Ge₃C (space group P6₃mc, no. 186), neutral carbon self-interstitial (Cᵢ), 32-atom cell, Ge-rich by PBE+D3 (remark: doubtful: it includes the strain energy of another functional's geometry) => defect formation enthalpy ΔH_f 0.37 eV
ordered SnS₁.₅Se₀.₅ (space group Imm2, no. 44), neutral tin-site vacancy (V_Sn) (next to 5 S and 1 Se), 24-atom cell, from the pure elements by r2SCAN+D3(BJ) (remark: doubtful: it includes the strain energy of another functional's geometry) => defect formation enthalpy ΔH_f 3.67 eV
PtSeTe (space group P3m1), neutral Se-on-Te antisite, 27-atom cell, from the pure elements by DFT-r2SCAN (remark: doubtful: it includes the strain energy of another functional's geometry) => defect formation enthalpy ΔH_f -0.03 eV
Cs₂Te₃ (space group Cc, no. 9), neutral tellurium-site vacancy (V_Te) (7-fold site), 30-atom cell, Cs-rich by DFT-PBE => defect formation enthalpy ΔH_f -0.70 eV
ordered Ta₀.₂₅Nb₀.₇₅Se₂ (space group P3m1, no. 156), neutral selenium-site vacancy (V_Se) (site 2 of 8), 36-atom cell, from the pure elements by MACE-MPA-0 (machine-learned potential) (remark: doubtful: it includes the strain energy of another functional's geometry) => defect formation enthalpy ΔH_f 2.45 eV
CuFeMn₂O₆ (space group R3, no. 146), neutral antisite iron on the copper sublattice (Fe_Cu), 40-atom cell, from the pure elements by DFT-PBEsol => defect formation enthalpy ΔH_f -0.40 eV
defect chalcopyrite ZnIn₂Se₄, neutral antisite zinc on the indium sublattice (Zn_In) (site 1 of 2), 35-atom cell, from the pure elements by MACE-MPA-0 (machine-learned potential) => defect formation enthalpy ΔH_f 0.36 eV
zircon-type HfSiO₄, neutral silicon-site vacancy (V_Si), 36-atom cell, from the pure elements by DFT-PBE => defect formation enthalpy ΔH_f 14.79 eV
In₂Ga₄Sb₃As₃ (space group P3m1, no. 156), neutral antisite arsenic on the antimony sublattice (As_Sb) (site 2 of 3), 36-atom cell, from the pure elements by DFT-PBE => defect formation enthalpy ΔH_f -0.30 eV
YTiGe (space group P4/nmm), neutral Y interstitial, 24-atom cell, from the pure elements by DFT-PBE (remark: doubtful: it includes the strain energy of another functional's geometry) => defect formation enthalpy ΔH_f 3.94 eV
InGaAl₂N₄ (space group P4̄2m, no. 111), neutral antisite nitrogen on the aluminum sublattice (N_Al), 32-atom cell, from the pure elements by DFT (LDA) (remark: doubtful: it includes the strain energy of another functional's geometry) => defect formation enthalpy ΔH_f 8.41 eV
ordered Ta₀.₂₅Nb₀.₇₅C (space group Pm3̄m, no. 221), neutral niobium-site vacancy (V_Nb), 32-atom cell, from the pure elements by PW91 (remark: doubtful: it includes the strain energy of another functional's geometry) => defect formation enthalpy ΔH_f 4.27 eV
Ta₂NbC₃ (space group P3̄m1, no. 164), neutral tantalum-site vacancy (V_Ta), 24-atom cell, from the pure elements by PET-OMAD-S (machine-learned potential) => defect formation enthalpy ΔH_f 4.59 eV
BaHg (space group Pm3̄m, no. 221), neutral mercury-site vacancy (V_Hg), 32-atom cell, Hg-rich by DFT-r2SCAN => defect formation enthalpy ΔH_f 1.29 eV
rutile-type SiO₂, neutral oxygen-site vacancy (V_O), 24-atom cell, Si-rich by WC (remark: doubtful: it includes the strain energy of another functional's geometry) => defect formation enthalpy ΔH_f 2.42 eV
TiNbAlC (space group P3̄m1, no. 164), neutral hydrogen interstitial (Hᵢ), 32-atom cell, from the pure elements by DFT (LDA) => defect formation enthalpy ΔH_f -0.28 eV
wurtzite BeO (space group P63mc), neutral O interstitial, under +2.4% of biaxial strain in the (0001) plane, 36-atom cell, Be-rich by DFT-PBE => defect formation enthalpy ΔH_f 8.71 eV
Nb2MoReS8 (space group Pmm2), neutral Mo-on-Nb antisite (site 1 of 2), 24-atom cell, from the pure elements by MACE-MPA-0 (machine-learned potential) (remark: doubtful: it includes the strain energy of another functional's geometry) => defect formation enthalpy ΔH_f 0.53 eV
Na₄SnO₄ (space group P1̄, no. 2), neutral oxygen-site vacancy (V_O) (site 3 of 4), 36-atom cell, from the pure elements by RPBE (remark: doubtful: it includes the strain energy of another functional's geometry) => defect formation enthalpy ΔH_f 2.92 eV
Al₄HfZrC₅ (space group R3m, no. 160), neutral carbon-site vacancy (V_C) (site 5 of 5), 33-atom cell, from the pure elements by DFT-PBEsol => defect formation enthalpy ΔH_f 0.28 eV
PtNiCuAl₃ (space group P4mm, no. 99), neutral antisite aluminum on the nickel sublattice (Al_Ni), 24-atom cell, from the pure elements by MACE-MPA-0 (machine-learned potential) => defect formation enthalpy ΔH_f 2.15 eV
Hf₃TiC₂N₂ (space group R3m, no. 160), neutral hafnium-site vacancy (V_Hf) (site 1 of 3), 32-atom cell, from the pure elements by DFT-PBEsol => defect formation enthalpy ΔH_f 6.25 eV
Re2C (space group P63/mmc), neutral C vacancy, 24-atom cell, Re-rich by DFT-PBEsol => defect formation enthalpy ΔH_f 1.52 eV
ordered Si₀.₅Ge₀.₃₇₅Sn₀.₁₂₅ (space group P3m1, no. 156), neutral silicon-site vacancy (V_Si) (next to 4 Si), 32-atom cell, from the pure elements by DFT-r2SCAN => defect formation enthalpy ΔH_f 3.37 eV